Calculated properties

Formula	Functional	Remark	Result
P4/nmm CuMnAs(001) on P31c Si3N4(10-10)	r²SCAN+rVV10	this method failed a lab check: work of separation	work of separation 2.10 J m-2
Cmcm FeAl6(001) on I4/m Hf5Te4(110)	r²SCAN+rVV10	-	work of separation 1.21 J m-2; shortest nearest-neighbor distance across the interface 2.67 Å; contact potential difference Φ(FeAl6) − Φ(Hf5Te4) 1.13 eV
tetragonal CoGa3(111) on α-Ga(100)	r²SCAN+rVV10	-	work of separation 1.60 J m-2; shortest nearest-neighbor distance across the interface 2.47 Å; contact potential difference Φ(CoGa3) − Φ(Ga) 0.177 eV
tetragonal PtS(101) on cubic CsPbF3(110), coincidence cell 3	r²SCAN+rVV10	-	work of separation 0.602 J m-2; shortest nearest-neighbor distance across the interface 2.04 Å; interfacial dipole 1.00 eV
CsCl-type TiRe(100) on tetragonal AlInP2(100) [zincblende (110)]	r²SCAN+rVV10	this method failed a lab check: work of separation	work of separation 3.94 J m-2
Fm-3m Cu(110) on R-3m LaCuO2(01-12)	r²SCAN+rVV10	this method failed a lab check: work of separation	work of separation 1.30 J m-2
cubic GaSb(110) on P-AuBr(001)	r²SCAN+rVV10	-	work of separation 0.203 J m-2; shortest nearest-neighbor distance across the interface 3.64 Å; interfacial dipole 0.129 eV
cubic PtSn2(110) on tetragonal Zr3GeO8(101)	r²SCAN+rVV10	this method failed a lab check: work of separation	work of separation 0.794 J m-2
Sb(0001) in contact with La2SiO5(100)	r²SCAN+rVV10	this method failed a lab check: a work of adhesion's change between two substrates	work of separation 0.400 J m-2; work of adhesion Wad (at most 2γ_metal) 0.398 J m-2
L12 ScRh3(100) on face-centered cubic Au(111), coincidence cell 2	r²SCAN+rVV10	-	work of separation 3.61 J m-2; shortest nearest-neighbor distance across the interface 2.80 Å; contact potential difference Φ(ScRh3) − Φ(Au) -0.753 eV
hexagonal Ru(0001) on orthorhombic AlTaO4(010)	r²SCAN+rVV10	this method failed a lab check: work of separation	work of separation 1.56 J m-2
face-centered cubic Al(111) on monoclinic TaSb2(20-1)	r²SCAN+rVV10	-	work of separation 1.34 J m-2; shortest nearest-neighbor distance across the interface 2.71 Å; contact potential difference Φ(Al) − Φ(TaSb2) -0.848 eV
P63/mmc Hf(0001) on P4/nmm BaHfN2(001)	r²SCAN+rVV10	this method failed a lab check: work of separation	work of separation 1.37 J m-2
zinc-blende BN(110) on cubic In2O3(110)	r²SCAN+rVV10	-	work of separation 2.09 J m-2; shortest nearest-neighbor distance across the interface 1.48 Å; interfacial dipole 2.19 eV
hexagonal MoSe2(0001) on tetragonal BaWO4(001)	r²SCAN+rVV10	-	work of separation 0.300 J m-2; shortest nearest-neighbor distance across the interface 3.11 Å; interfacial dipole 0.0306 eV
fcc Cu(111) on B2 TbZn(111)	r²SCAN+rVV10	-	work of separation 2.94 J m-2; shortest nearest-neighbor distance across the interface 2.44 Å; contact potential difference Φ(Cu) − Φ(TbZn) 1.10 eV